Computed values

Crystal, Case, Method, Remark, Transition-state energy (relative to the separated reactants) [eV], "Shift of the transition-state energy by the inhibitor (inhibited less uninhibited surface, each at its best site) [eV]"
bare W(110) surface, "reaction Mo(MeCp)(CO)2(NO) → Mo(MeCp)(CO)(NO)* + CO* (Mo(MeCp)(CO)2(NO) = dicarbonyl(methylcyclopentadienyl)(nitrosyl)molybdenum) at a full inhibitor layer of butanethiol (bound by BuSH → C4H9S* + ½ H2; 6.1 per nm²), supercell area of 1.48 nm²", optB88-vdW//r2SCAN+rVV10, "not checked against measurements; the inhibitors move aside, over an unknown barrier; the top may be a constrained point on the way into the layer", 4.81, 10.38